Calculated properties

Crystal & Space group & Method & Formation energy referenced to the Cmcm phases of ZrGe$_2$ and ZrSi$_2$ [meV per atom] \\
\hline
monoclinic ordered ZrSi$_{0.5}$Ge$_{1.5}$ & Cm & MACE-MPA-0 (machine-learned potential) & 12.52 \\